Computed values

Cu in Fm-3m, Mo-B pair (Mo on Cu's site and interstitial B), 108-site supercell, 2.01 Å apart, sharing 4 host neighbours, B beside 5 Cu
functional: r2SCAN
remark: not checked against measurements; the lone B has another site of nearly the same energy
binding energy (positive if they attract): 0.647 eV

wurtzite AlN, phosphorus dopant on a nitrogen site, charge +1, 1 unpaired electron, no free-carrier scattering, averaged over directions
functional: HSE06 (partly with r²SCAN force constants) + T-matrix and Boltzmann transport
remark: the same calculation in r2SCAN missed its lab check on dopants that give free carriers; the defect's scattering is probably a little low; leaves out scattering by the defect's spin or reorientation
lattice thermal conductivity at 300 K (1e17 defects/cm³): 339 W/(m K)
lattice thermal conductivity at 300 K (1e18 defects/cm³): 326 W/(m K)
lattice thermal conductivity at 300 K (1e19 defects/cm³): 257 W/(m K)
lattice thermal conductivity at 300 K (1e20 defects/cm³): 125 W/(m K)
lattice thermal conductivity at 300 K (1e21 defects/cm³): 43.1 W/(m K)